formula  symmetry  case  theory  result
TiMo₂NbC₄  C2/m, #12  (010)-oriented surface, slab thickness = 6.1 Å  r2SCAN+SOC  density of states within about 0.2 eV of the Fermi level 0.553 states/eV per atom
CoPd₅  Cmmm, #65  (100)-oriented surface, slab thickness = 3.8 Å  HSE03  density of states within about 0.2 eV of the Fermi level 0.483 states/eV per atom; spin polarisation near the Fermi level -40.62 %; largest spin moment on one atom 2.571 μB
Nb2CN  Cmc21  (110) surface, 4.1 Å film  DFT-HSE06  density of states within about 0.2 eV of the Fermi level 0.370 states/eV per atom
Au₂Ag  I4/mmm, #139  -  DFT (LDA)  density of states within about 0.2 eV of the Fermi level 0.315 states/eV per atom; mean Fermi velocity 10.71 10⁵ m/s